Calculations on the (110) face of tetragonal Ca₃Mg₄Sc [P4/mmm] (10.7 Å slab) with DFT (PBEsol) yield a surface energy of 0.7 J/m².
With MACE-MPA-0 (machine-learned potential), we obtain for the (110) face of tetragonal Ca₃LaMg₄ [P4/mmm] (5.5 Å slab) a surface energy of 0.5 J/m².
With PET-OMAD-S (machine-learned potential), we obtain for the (001) face of tetragonal GeMgY [I4/mmm] (7.6 Å slab) a surface energy of 0.8 J/m².
With MACE-MPA-0+D3(BJ) (machine-learned potential), we obtain for the (010) face of monoclinic GeO₂ [Cc] (8.9 Å slab) (remark: doubtful: the cells may differ in a second way, such as a distortion that only some of them made, so their differences needn't come from the stated change) a surface energy of 0.8 J/m².